First-principles data

[DFT-PBEsol] BiCoS in No. 31, +2.25% biaxial (010) strain at constant perpendicular cell length (remark: without LO-TO splitting): highest Γ-point phonon frequency = 309 cm-1